Simulation summary

compound & space group & system & functional & result \\
\hline
WAs2 & C2/m & neutral W vacancy, 36-atom cell, As-rich & PBE & defect formation enthalpy ΔHf 0.45 eV \\
(10-10) wurtzite aluminum phosphide surface & P63mc & 13.4 Å slab & LDA & specific surface energy 0.96 J m⁻² \\